P₃₄Si₃Sr₁₈Zn₃₅ [P3m1] by LAK → volume 21 Å³/atom